DFT results

amorphous phase of InGaZnO4 (3 K/ps quench), O atom (bonded to 1 In, 1 Ga and 2 Zn; 3.04 Å from the defect) at an O vacancy (charge 0; the missing O was bonded to 1 Ga and 2 Zn; nearest metals Ga at 1.4 Å, Zn at 1.8 Å, Zn at 1.9 Å, Ga at 2.9 Å and Ga at 3.0 Å) by LAK on r2SCAN geometries (remark: such values missed their lab check; a learned potential made the glass) → oxygen-17 quadrupolar coupling C_Q -0.70 MHz
a-In-Zn-O (cation ratio In:Zn = 1:2), O atom (of a hydroxyl; neighbours Zn at 1.94 Å (which has 4 O), In at 2.33 Å (4 O), In at 2.47 Å (7 O); H at 0.976 Å; 0.98 Å from the defect) at interstitial H (charge -1; as a hydroxyl; nearest metals Zn at 2.4 Å, Zn at 2.5 Å, In at 2.6 Å, In at 2.6 Å and In at 2.8 Å) by r2SCAN (remark: such values missed their lab check; a learned potential made the glass; it may ionize in a larger cell; metals trap two of the electrons, and in HSE06 such forms are almost never as stable as charge +1; includes a lasting rearrangement of the glass) → oxygen-17 quadrupolar coupling C_Q -5.64 MHz, asymmetry parameter of the nuclear quadrupole interaction 0.30
amorphous mixed oxide of indium, gallium and zinc in the atomic proportions 5:1:6, O atom (bonded to 1 In, 1 Ga and 1 Zn at 1.79 to 2.11 Å), melt-quench model no. 2, without defects by r2SCAN (remark: such values missed their lab check; a learned potential made the glass) → oxygen-17 quadrupolar coupling C_Q 3.19 MHz, asymmetry parameter of the nuclear quadrupole interaction 0.52
a-In-Zn-O (cation ratio In:Zn = 1:1), O atom (bonded to 4 In; 3.07 Å from the defect) at interstitial H (charge -1; as a hydroxyl; nearest metals In at 2.3 Å, In at 2.7 Å, Zn at 2.8 Å, In at 2.8 Å and Zn at 3.0 Å) by r2SCAN (remark: such values missed their lab check; a learned potential made the glass; it may ionize in a larger cell; metals trap two of the electrons, and in HSE06 such forms are almost never as stable as charge +1; includes a lasting rearrangement of the glass) → oxygen-17 quadrupolar coupling C_Q -2.09 MHz, asymmetry parameter of the nuclear quadrupole interaction 0.76
amorphous mixed oxide of indium, gallium and zinc in the atomic proportions 2:2:1, O atom (bonded to 2 In and 1 Ga at 1.81 to 2.12 Å), melt-quench model no. 1, without defects by LAK on r2SCAN geometries (remark: such values missed their lab check; a learned potential made the glass) → oxygen-17 quadrupolar coupling C_Q 6.16 MHz
amorphous mixed oxide of indium, gallium and zinc in the atomic proportions 1:1:2, O atom (bonded to 1 In and 3 Zn; 3.37 Å from the defect) at interstitial H (charge +1; as a hydroxyl; nearest metals Ga at 2.5 Å, Zn at 2.6 Å, Zn at 2.6 Å, Ga at 2.7 Å and In at 2.7 Å) by r2SCAN (remark: such values missed their lab check; a learned potential made the glass) → oxygen-17 quadrupolar coupling C_Q 2.71 MHz, asymmetry parameter of the nuclear quadrupole interaction 0.85
a-In-Ga-O (cation ratio In:Ga = 1:1), O atom (bonded to 4 In; 2.85 Å from the defect) at interstitial H (charge +1; as a hydroxyl; nearest metals In at 2.6 Å, In at 2.7 Å, In at 2.7 Å, In at 3.0 Å and Ga at 3.0 Å) by r2SCAN (remark: such values missed their lab check; a learned potential made the glass; includes a lasting rearrangement of the glass; the sign means little, as η is near 1) → oxygen-17 quadrupolar coupling C_Q -2.19 MHz, asymmetry parameter of the nuclear quadrupole interaction 0.92
amorphous In-Ga-Zn oxide (In:Ga:Zn = 2:1:1), O atom (bonded to 1 In, 1 Ga and 2 Zn at 1.83 to 2.19 Å), defect-free, quenched sample 4 by r2SCAN with semicore states (remark: such values missed their lab check; a learned potential made the glass) → oxygen-17 quadrupolar coupling C_Q -0.92 MHz
amorphous In-Ga-Zn oxide (In:Ga:Zn = 3:1:2), O atom (bonded to 2 In, 1 Ga and 1 Zn at 1.85 to 2.27 Å), defect-free, quenched sample 1 by HSE06 on r2SCAN geometries (remark: such values missed their lab check; a learned potential made the glass) → oxygen-17 quadrupolar coupling C_Q 3.24 MHz
a-Ga-Zn-O (cation ratio Ga:Zn = 2:1), O atom (bonded to 2 Ga and 2 Zn at 1.90 to 2.09 Å), melt-quench model no. 1, without defects by r2SCAN with semicore states (remark: such values missed their lab check; a learned potential made the glass) → oxygen-17 quadrupolar coupling C_Q 3.03 MHz
amorphous mixed oxide of indium, gallium and zinc in the atomic proportions 2:3:1, O atom (bonded to 1 In and 2 Ga at 1.83 to 2.16 Å), melt-quench model no. 1, without defects by r2SCAN with semicore states (remark: such values missed their lab check; a learned potential made the glass; the sign means little, as η is near 1) → oxygen-17 quadrupolar coupling C_Q 3.72 MHz
amorphous mixed oxide of indium, gallium and zinc in the atomic proportions 1:3:2, O atom (bonded to 1 In, 1 Ga and 1 Zn; 1.65 Å from the defect) at interstitial H (charge +1; as a hydroxyl; nearest metals Ga at 2.4 Å, In at 2.7 Å, In at 2.7 Å, Ga at 3.0 Å and Zn at 3.3 Å) by r2SCAN (remark: such values missed their lab check; a learned potential made the glass) → oxygen-17 quadrupolar coupling C_Q -3.09 MHz, asymmetry parameter of the nuclear quadrupole interaction 0.73